DFT results

r2SCAN run on CuGe2P3 (Imm2, orthorhombic), neutral O in an interstitial position, 30-atom supercell finished: largest shift of a host atom = 0.489 Å
HISS+SOC run on ordered PbSe0.6Te0.4 (Immm, orthorhombic) finished: calculated band gap = 0.16 eV
rVV10 run on CeAu4Zn2(100) surface (I4/mmm, tetragonal), 3.5 Å thick layer finished: work function = 4.94 eV
LC-ωPBE run on ordered Cs1.5Rb0.5CdSnTe4 (P222, orthorhombic) (remark: doubtful: it includes the strain energy of another functional's geometry) finished: energy of mixing from Rb2CdSnTe4 and Cs2CdSnTe4 in the I-42m structure = 1.820 meV/atom
HSE06 run on Zr5SnSb2 (C2/c, monoclinic), Zn replacing Sn, 1-in-4 replacement finished: substitution energy = 0.13 eV
LDA run on CaAuInGa (C2/m), (100) surface, 10.4 Å film finished: work function = 3.36 eV
WC run on ScCuSnS3 (P21/m, monoclinic) finished: calculated widest gap near the Fermi level = 0.815 eV, calculated gap between filled and empty levels = 0.815 eV
HSE12s run on SrAg3Ga2 (C2/m) finished: calculated band gap = 0.00 eV
PBEsol run on Mg4Zr5 (I4/mmm) finished: elastic constant C33 = 92.19 GPa, elastic constant C44 = 49.03 GPa, Poisson's ratio (Hill average) = 0.299, longitudinal speed of sound in a polycrystal = 4.882 km/s, transverse speed of sound in a polycrystal = 2.613 km/s, elastic Debye temperature = 311.6 K
PBEsol run on ordered Li2S0.5Se0.5(101) surface (P4/mmm, tetragonal), 16.7 Å thick layer finished: electron affinity = 1.48 eV
PBEsol run on KHBr2 (P63/mmc) finished: formation energy = -1.13 eV/atom
r2SCAN+SOC run on ScRh3(111) surface (Pm-3m, cubic), 4.5 Å thick layer finished: density of states within about 0.2 eV of the Fermi level = 1.539 states/eV per atom